Calculations on the gas-phase reaction Ru(CO)4(thf) → Ru(CO)3(thf) + CO (thf: tetrahydrofuran) with ωB97M(2)//PBE0-D3(BJ) (remark: this method missed its lab check) yield a ΔH_diss(298 K) of the bond of 107.5 kJ mol⁻¹.

With r2SCAN-D4//PBE0-D3(BJ), we obtain for the gas-phase reaction BCl2(SMe) → BCl2 + SMe (remark: not checked against measurements) a ΔH_diss(298 K) of the bond of 410.7 kJ mol⁻¹.

Calculations on the gas-phase reaction GeCl2(NHMe2) → GeCl2 + HNMe2 with ωB97M(2)//PBE0-D3(BJ) (remark: not checked against measurements) yield a ΔH_diss(298 K) of the bond of 114.7 kJ mol⁻¹.

With ωB97M-V//PBE0-D3(BJ), we obtain for the gas-phase reaction Sr(iPr-fmd)2 → Sr(iPr-fmd) + iPr-fmd (iPr-fmd: N,N'-diisopropylformamidinato) (remark: not checked against measurements) a ΔH_diss(298 K) of the bond of 426.4 kJ mol⁻¹, a ΔG (298 K, 1 bar) of 366 kJ mol⁻¹, a ΔG (500 K, 1 bar) of 321 kJ mol⁻¹ and a ΔG (700 K, 1 bar) of 277 kJ mol⁻¹.

Calculations on the gas-phase reaction PdCl → Pd + Cl with ωB97M(2)//PBE0-D3(BJ) (remark: not checked against measurements) yield a ΔH_diss(298 K) of the bond of 274.2 kJ mol⁻¹.

With PBE0-D3(BJ), we obtain for the gas-phase reaction TiF(NMe2)3 → Ti(NMe2)3 + F a ΔH_diss(298 K) of the bond of 600.5 kJ mol⁻¹ and a reaction entropy ΔSr (298 K, 1 bar) of 139 J/(mol K).

Calculations on the gas-phase reaction SiI(NMe2)3 → SiI(NMe2)2 + NMe2 with CCSD(T)//PBE0-D3(BJ) (remark: not checked against measurements) yield a ΔH_diss(298 K) of the bond of 402.2 kJ mol⁻¹.

With PBE0-D3(BJ), we obtain for the gas-phase reaction Ge(iPr-amd)2 → Ge(iPr-amd) + iPr-amd (iPr-amd: N,N'-diisopropylacetamidinato) (remark: not checked against measurements) a ΔH_diss(298 K) of the bond of 281.3 kJ mol⁻¹ and a reaction entropy ΔSr (298 K, 1 bar) of 246 J/(mol K).

Calculations on the gas-phase reaction GeMe3(OtBu) → GeMe3 + OtBu with ωB97M(2)//PBE0-D3(BJ) (remark: not checked against measurements) yield a ΔH_diss(298 K) of the bond of 399.5 kJ mol⁻¹.

Calculations on the gas-phase reaction SnCl2(NH3) → SnCl2 + NH3 with r2SCAN-D4//PBE0-D3(BJ) (remark: not checked against measurements) yield a ΔH_diss(298 K) of the bond of 92.0 kJ mol⁻¹.

Calculations on the gas-phase reaction Ga(OH)2 → Ga(OH) + OH with CCSD(T)//PBE0-D3(BJ) (remark: not checked against measurements) yield a ΔH_diss(298 K) of the bond of 203.5 kJ mol⁻¹.

With ωB97M(2)//PBE0-D3(BJ), we obtain for the gas-phase reaction AsCl2(OEt) → AsCl2 + OEt (remark: not checked against measurements) a ΔH_diss(298 K) of the bond of 319.1 kJ mol⁻¹.